Formula; Symmetry; Method; Result
LaTiO2N; I2_12_12_1, orthorhombic; DFT (r2SCAN); "magnitude of the Ti quadrupole coupling constant 13.9 MHz; highest ν_NQR(Ti) 2.76 MHz; EFG V_zz (N) -2.29 ×10²¹ V/m²; asymmetry parameter of the electric field gradient at N 0.12; magnitude of the N quadrupole coupling constant 1.13 MHz; highest ν_NQR(N) 0.884 MHz"
SrAg4Bi2; R-3m; DFT (r2SCAN); "magnitude of the Bi quadrupole coupling constant 89.0 MHz; highest ν_NQR(Bi) 14.8 MHz"
C15H13BrN2O; P2_1, monoclinic; r2SCAN+rVV10; "magnitude of the Br quadrupole coupling constant 541 MHz; highest ν_NQR(Br) 271 MHz"
Ca2LaAg3; P4/mmm, tetragonal; DFT (r2SCAN); "magnitude of the La quadrupole coupling constant 27.6 MHz; highest ν_NQR(La) 5.92 MHz"
Cs2NpBr5Cl; I4mm, tetragonal; r2SCAN+U; "magnitude of the Cl quadrupole coupling constant 6.39 MHz; highest ν_NQR(Cl) 3.19 MHz"
CsRb2SbCl6; R3, rhombohedral; r2SCAN+rVV10; "magnitude of the Sb quadrupole coupling constant 22.7 MHz; highest ν_NQR(Sb) 6.80 MHz"
MgPt7Ge2Bi2; I4/mmm, tetragonal; DFT (r2SCAN); "magnitude of the Ge quadrupole coupling constant 44.4 MHz; highest ν_NQR(Ge) 7.39 MHz; EFG V_zz (Bi) -9.28 ×10²¹ V/m²; asymmetry parameter of the electric field gradient at Bi 0.00; magnitude of the Bi quadrupole coupling constant 94.7 MHz; highest ν_NQR(Bi) 15.8 MHz"
La4NiBi2; I4/mmm, tetragonal; r2SCAN+rVV10; "magnitude of the Bi quadrupole coupling constant 92.7 MHz; highest ν_NQR(Bi) 15.5 MHz"
CaLaAu4; I-4m2, tetragonal; DFT (r2SCAN); "magnitude of the La quadrupole coupling constant 20.1 MHz; highest ν_NQR(La) 4.31 MHz"
ScMgAg; Pnma, orthorhombic; DFT (r2SCAN); "magnitude of the Mg quadrupole coupling constant 4.90 MHz; highest ν_NQR(Mg) 1.41 MHz; EFG V_zz (Ag) 8.50 ×10²¹ V/m²; asymmetry parameter of the electric field gradient at Ag 0.90"
MnTaVO6; P-31c, trigonal; r2SCAN+U; "magnitude of the Ta quadrupole coupling constant 1049 MHz; highest ν_NQR(Ta) 225 MHz; EFG V_zz (V) 0.64 ×10²¹ V/m²; asymmetry parameter of the electric field gradient at V 0.00; magnitude of the V quadrupole coupling constant 0.805 MHz; highest ν_NQR(V) 0.172 MHz"
SrMgCd2F8; P2/m, monoclinic; DFT (r2SCAN); "magnitude of the Mg quadrupole coupling constant 2.63 MHz; highest ν_NQR(Mg) 0.729 MHz; EFG V_zz (Cd) 5.66 ×10²¹ V/m²; asymmetry parameter of the electric field gradient at Cd 0.39"
Ba2Fe11Ge2O22; P-3m1, trigonal; r2SCAN+U; "magnitude of the Ge quadrupole coupling constant 44.0 MHz; highest ν_NQR(Ge) 7.33 MHz"
In2GaSn3; Cmmm, orthorhombic; DFT (r2SCAN); "magnitude of the Ga quadrupole coupling constant 19.4 MHz; highest ν_NQR(Ga) 10.6 MHz"
C6H8MnN8O4; Pnnm, orthorhombic; r2SCAN+rVV10; "magnitude of the O quadrupole coupling constant 7.45 MHz; highest ν_NQR(O) 2.13 MHz"
K2GeSi3O9; P6_3/m, hexagonal; DFT (r2SCAN); "magnitude of the Ge quadrupole coupling constant 6.11 MHz; highest ν_NQR(Ge) 1.02 MHz; EFG V_zz (Si) 3.48 ×10²¹ V/m²; asymmetry parameter of the electric field gradient at Si 0.81"